Calculated properties

Crystal	Symmetry	Theory	Result
Fe₆BC	No. 26	r2SCAN meta-GGA	EFG Vzz (B) 0.40 ×10²¹ V/m²; quadrupole asymmetry parameter for boron 0.90; unsigned quadrupole coupling constant (QCC) of B 0.395 MHz; maximum boron nuclear quadrupole resonance (NQR) frequency 0.223 MHz; EFG Vzz (C) -0.80 ×10²¹ V/m²; quadrupole asymmetry parameter for carbon 0.57
C12H15N3O	P-1	HSE06 hybrid DFT	computed energy band gap 4.41 eV
Ba(O2)3	Pbca	r2SCAN meta-GGA	electron occupation of the 5p subshell per barium atom 6.0; band center ε_5p − EF of occupied Ba states -12.34 eV; electron occupation of the 2p subshell per oxygen atom 4.0; band center ε_2p − EF of occupied O states -5.24 eV
Rb₂USb₂Se₆	No. 12	r2SCAN+rVV10	magnetic moment per atom 0.00 μB/atom
Sr₂PdPt₃Ga₄	No. 115	r2SCAN meta-GGA	elastic stiffness C11 141 GPa; elastic stiffness C12 68.5 GPa; elastic stiffness C13 93.9 GPa; elastic stiffness C33 132 GPa; elastic stiffness C44 35.1 GPa; elastic stiffness C66 4.4 GPa
MgZn₂S₃	No. 44	r2SCAN meta-GGA	closest Zn–S contact distance 2.34 Å; closest Mg–S contact distance 2.43 Å
Ni2InS3	Pc	r2SCAN meta-GGA	magnetic moment per atom 0.00 μB/atom
Sc₄Au₃In	No. 166	r2SCAN meta-GGA	enthalpy of formation -0.77 eV/atom
FePd₃Pt₂	No. 65	r2SCAN meta-GGA	enthalpy of formation -0.19 eV/atom
NiAuSn₂	No. 59	r2SCAN meta-GGA	density of states at the Fermi level with spin-orbit coupling 0.43 per eV per atom
CaMg₂MnS₄	No. 139	r2SCAN meta-GGA	unsigned quadrupole coupling constant (QCC) of Mg 1.65 MHz; maximum magnesium nuclear quadrupole resonance (NQR) frequency 0.496 MHz; EFG Vzz (Mn) -3.92 ×10²¹ V/m²; quadrupole asymmetry parameter for manganese 0.00; unsigned quadrupole coupling constant (QCC) of Mn 31.3 MHz; maximum manganese nuclear quadrupole resonance (NQR) frequency 9.38 MHz
PdSb₂O₄	No. 130	r2SCAN meta-GGA	mean Pd Bader volume 14.2 Å³; mean Sb Bader volume 21.8 Å³; mean O Bader volume 12.9 Å³
NiAsTe₄	No. 10	r2SCAN+rVV10	density of states at the Fermi level with spin-orbit coupling 0.55 per eV per atom
Zr₂Ti₄Zn₃C₃	No. 15	r2SCAN meta-GGA	closest Ti–C contact distance 2.09 Å; closest Zr–C contact distance 2.31 Å; NN Zn–Zn separation 2.70 Å
LaCu₃Si	No. 107	r2SCAN meta-GGA	ε2 at 3 eV excluding the intraband (Drude) term 8.7; ε2 at 5 eV excluding the intraband (Drude) term 8.8
LaSc3S6	P21/m	r2SCAN meta-GGA	electron density-of-states effective mass 0.90 m_0; Nc at 300 K 2.1e+19 cm⁻³; energy of the next conduction band above the lowest one 0.54 eV; hole effective mass mh* 0.61 m_0; hole DOS mass mdh 0.72 m_0; effective valence band density of states (300 K) 1.5e+19 cm⁻³